Task: estimate the HSE06 ΔSCF on r²SCAN+rVV10 geometries result for a C atom (in CH3; bonded to 3 H, and to Al of the surface) of reacted AlMe3 (split into C2H6Al (on F) and CH3 (on Al)) on a-Al2O3 (7.2 F/nm²) (adsorbed at an areal density of 0.90/nm²) (remark: not checked against measurements; one small patch, and a learned potential made the glass; the surface is metastable, as it has a lower form; other products may be lower).
Answer: C 1s CLS (reference: C bonded to 3 H and Al in TMAl gas) 0.39 eV

Q: What does GGA-PBEsol give for Be substituting for C (Be(C)) in 3C-SiC (charge-neutral, N↑ − N↓ = 2) (remark: from a small supercell, whose images affect the defect strongly)?
A: The distance between Be and its nearest Si neighbour is 2.02 angstrom, the k_stretch(Be–Si) for the nearest Si is 9.9 eV/Å², the Be–Si distance to the 2nd nearest Si atom is 2.03 angstrom, the radial Be–Si force constant k_r (2nd closest neighbouring Si atom) is 10.9 eV/Å², the interatomic distance r(Be–Si) to the 3rd through 4th closest Si atoms is 2.06 angstrom and the Be–Si stretching force constant for the 3rd to 4th nearest Si atoms is 9.3 eV/Å².

Q: What does r²SCAN+rVV10 give for the reaction [C4H8O]H* + HfCl4 → [C4H8O]HfCl3* + HCl at a full inhibitor layer of butanal (bound by butanal + H* → C4H9O*; 3.0 per nm²) on monoclinic ZrO2(-111), hydroxylated (4.5 bridging OH per nm²) (surface cell area 1.33 nm²) (remark: not checked against measurements; an unconfirmed saddle)?
A: The transition-state energy relative to the separated reactants is -1.26 eV and the transition-state energy relative to the adsorbed state is 0.30 eV.

Q: What does LDA give for Hf0.5Zr0.5O2 (polar orthorhombic, Pca2_1) co-doped with La on 6.25% and Sc on 6.25% of cation sites, with charge-compensating vacancies on 3.12% of the O sublattice (σ = 0, Hf14Zr14La2Sc2O62 SQS (one configuration), monodomain, direction 1 = longest axis, direction 3 = +P defined from the fluorite structure) (remark: not checked against measurements; the polar phase is strongly distorted)?
A: The elastic constant C44 is 69 GPa, the elastic constant C55 is 60 GPa and the elastic constant C66 is 91 GPa.

Task: estimate the HSE result for Mn substituting for Si (Mn(Si)) in sinoite (Si2N2O) (energetically preferred configuration in each charge state) (remark: the supercell may bias an open shell's anisotropy; not checked against measurements).
Answer: rate of change of formation energy with (001) in-plane biaxial tensile strain at charge 0 -78 meV/% and strain derivative of the defect formation energy under uniaxial tension along [100], charge state 0 -57 meV/%

Q: What does DD-PBE0 on HSE06 geometries give for a vacancy–vacancy defect pair (V(N)–V(Ga)) in hexagonal GaN (charge +2, spin 1, about Cs symmetry, nucleus: N with 4 Ga at 1.94 to 1.95 Å, 3.0 Å from the atom with the most spin, mean of 2 alike)?
A: The ¹⁴N isotropic hyperfine coupling constant is 1.77 MHz, the nitrogen-14 anisotropic hyperfine parameter (A∥ − a)/2 is 1.08 MHz, the quadrupolar coupling constant C_Q for nitrogen-14 is -0.08 MHz and the Voronoi atomic spin population ρ is 0.037 electrons.

Q: What does rev-vdW-DF2 give for cyclo[C(C(C)(CH3))CHCHC(C)CHCH]/Ru(10-11) adsorption system?
A: The shortest adsorbate-to-substrate C–Ru bond distance is 2.12 angstrom and the longest C–C bond in the adsorbed species is 1.51 angstrom.

Q: What does detailed balance with unit sticking on optB88-vdW//rev-vdW-DF2 give for Zn(N(CH3)2)(C2H5) adsorbed on Mo(110) (remark: the same calculation in rev-vdW-DF2 missed its lab check on binding energies)?
A: The log10 of the rate constant for desorption in s⁻¹ at 200 °C is -11.4, the log10 of the rate constant for desorption in s⁻¹ at 300 °C is -6.4 and the log10 of the rate constant for desorption in s⁻¹ at 400 °C is -2.9.

Q: What does HSE06 (relaxed in HSE06) give for interstitial oxygen in amorphous indium gallium oxide (In:Ga = 2:1) (at a site where it relaxes in charge state 0 to a peroxide ion, with O–In bonds of 2.10 and 2.12 Å on one O and 2.27 and 2.33 Å on the other) (remark: a learned potential made the glass; not checked against measurements, and a related check on crystals missed; one site in one model)?
A: The E_CBM - E(0/-) is 0.33 eV, the E_CBM - E(-/2-) is 1.30 eV, the E(0/2-) - E_VBM is 1.77 eV, the E(0/-) - E_VBM is 2.26 eV and the E(-/2-) - E_VBM is 1.28 eV.

Q: What does r²SCAN on r²SCAN+rVV10 geometries give for an N atom (in C6H18HfN3; bonded to 2 C and Hf) of reacted Hf(NMe2)4 (split into C6H18HfN3 (on Hf and O) and C2H7N (with H from the slab, with no bond to the surface)) on hydroxylated monoclinic HfO2(-111), with 2.3 terminal OH and 2.3 bridging OH per nm² (coverage 0.76 per nm²) (remark: other products may be lower)?
A: The ground-state Bader charge of N is -1.29 e, the QTAIM charge of N in the presence of the core hole, including the hole's charge is -1.21 e and the Bader electron gain ΔN of the adsorbate in response to core ionization (overestimates the transferred charge) is 0.22.

Task: estimate the PBEsol ΔSCF on r²SCAN+rVV10 geometries result for a C atom (in a molecule with no bond to the surface; bonded to H, 2 C and Zr; one of 5 alike) of intact adsorbed ZrCp(NMe2)3 on SiO2 (amorphous, 4.1 surface OH per nm²) (adsorbed at an areal density of 0.69/nm²) (remark: not checked against measurements; one small patch, and a learned potential made the glass; the surface is metastable, as it has a lower form; at best metastable, as a reacted form is lower).
Answer: core-level C 1s binding-energy shift (relative to C bonded to H, 2 C and Zr in gaseous ZrCp(NMe2)3) 0.64 eV

Task: estimate the r²SCAN-D4//PBE0-D3(BJ) result for the gas-phase reaction Al(N(CH3)2)2Cp → AlCp + CH3N(CH3)N(CH3)CH3 (remark: not checked against measurements).
Answer: heat of reaction, ΔH, at 298 K 278.9 kJ/mol

Q: What does GGA-PBEsol give for complex of one Al atom on an Au site and one Au vacancy in Al2Au [Fm-3m] (remark: not checked against measurements)?
A: The complex binding energy (energy released on pairing) for Au vacancy and Al on Au's site is 0.06 eV.

Task: estimate the r²SCAN-D4/SMD//B3LYP-D4 with 12 explicit outer waters result for the uptake of one C2H5NO2 molecule by [Ge(C2H4NO2)(OH)3(H2O)](aq) to produce [Ge(C2H4NO2)2(OH)2](aq) with loss of 2 H2O (ligand, in any protonation state: glycinate) (remark: not checked against measurements, and ωB97M-V/SMD's mean absolute error on binding constants is 1.8 log units).
Answer: log K at 25 °C 2.2

Q: What does RPBE//rev-vdW-DF2 give for SiClN(C(CH3)(NCH3))(CH3)* on NiSi2(111) (Si-terminated) (remark: the same calculation in rev-vdW-DF2 missed its lab check)?
A: The formation energy, gas references CH4, NH3, SiH4, HCl and H2 is 4.52 eV.

Q: What does LDA give for HfO2 (polar orthorhombic Pca2₁) doped with Ba on 3.12% of the cation sublattice and charge-balanced by vacancies on 1.56% of O sites ((001) film, 0% biaxial strain, one Hf31BaO63 SQS) (remark: not checked against measurements)?
A: The a-axis length is 5.202 angstrom, the unit-cell parameter b is 4.979 angstrom and the cell length c is 5.023 angstrom.

Task: estimate the r²SCAN+rVV10 result for the reaction Si (adatom) + Ga (top layer) → Si (top layer) + Ga (adatom) (an adatom's exchange into the top layer) on clean (110)-oriented GaSb surface (1.58 nm² supercell).
Answer: zero-point correction to the activation barrier (from an intermediate) -0.02 eV and ΔZPE of reaction 0.01 eV

Q: What does ωB97X-D3(BJ) give for gaseous InMe(NMe2)⁻ (singlet, anion of: (dimethylamido)(methyl)indium)?
A: The energy of zero-point vibrations is 3.096 eV.

Q: What does LAK on r²SCAN geometries give for a Ga atom (neighbours O at 1.94, 1.95, 1.95 and 1.98 Å; H at 1.66 Å; nearest metal In at 2.96 Å; 1.66 Å from the defect) at an O vacancy holding two H (charge 0; as two H on metals; the missing O was bonded to 2 In and 2 Ga; nearest metals Ga at 2.1 Å, In at 2.1 Å, Ga at 2.2 Å, In at 2.5 Å and Ga at 3.3 Å) in amorphous indium gallium oxide with an atomic In:Ga ratio of 3:1 (remark: such values missed their lab check; a learned potential made the glass)?
A: The C_Q(⁷¹Ga) is 22.7 MHz and the electric field gradient asymmetry parameter is 0.34.

Q: What does r²SCAN with a full core hole give for an O atom (neighbours Zn at 1.98 Å (which has 4 O), In at 2.16 Å (5 O), In at 2.17 Å (6 O), In at 2.59 Å (5 O)) in amorphous In-Ga-Zn oxide (In:Ga:Zn = 3:1:2) (defect-free, quenched sample 2, 1 eV broadening, energy scale calibrated to ZnO's measured peak) (remark: not checked against measurements; a learned potential made the glass)?
A: The O K-edge XAS peak cross-section (1st of 2 peaks) is 0.92 Mb and the O K-edge absorption cross section at the 2nd of 2 peaks is 0.42 Mb.

Task: estimate the rev-vdW-DF2 result for an ordered monolayer of the thiol C4H10S (R-SH → RS* + ½ H2, R = butyl) on clean W(110) (1-molecule cell, 3.54 molecules/nm²) (remark: this kind of calculation missed its lab check).
Answer: film thickness from the topmost atom of the uncoated substrate to the topmost atom of the monolayer, ignoring hydrogen 5.2 angstrom

Task: estimate the rev-vdW-DF2//r²SCAN+rVV10 result for the reaction [C4H11O3Si]* + Ru(tmm)(CO)3 → [C4H11O3Si]Ru(tmm)(CO)2* + CO (Ru(tmm)(CO)3 = tricarbonyl(trimethylenemethane)ruthenium) at a full inhibitor layer of butyltrihydroxysilane (bound by Si(nBu)(OH)3 + NH2* → SiC4H11O3* + NH3; 3.4 per nm²), less one molecule per cell, on amorphous Si3N4 film surface with NH2 and NH site densities of 4.3 and 4.3 nm⁻², respectively (surface cell area 1.16 nm²) (remark: not checked against measurements; its edge-sharing tetrahedra may be unusually reactive; one patch of a glass that a learned potential made; the reference layer relaxed to a lower form; the slab has a lower form).
Answer: transition-state energy relative to the separated reactants 1.23 eV, transition-state energy relative to the adsorbed state 1.86 eV, final-state energy with products adsorbed, relative to reactants at infinite separation 0.95 eV and reaction energy to the fully separated products, referenced to the separated reactants 0.97 eV

Q: What does B2GP-PLYP-D3(BJ)//ωB97X-D3(BJ) give for the gas-phase dissociative electron attachment e⁻ + InMe(iBu) → In(iBu) + CH3⁻ (remark: not checked against measurements)?
A: The 0 K thermochemical threshold energy is 1.09 eV.

Task: estimate the GGA-PBEsol result for Ti_4 on single-layer WSe2 (without surface reaction) (remark: the same calculation in r2SCAN+rVV10 missed its lab check).
Answer: energy of the heaped or upright form less the flat-lying form -0.47 eV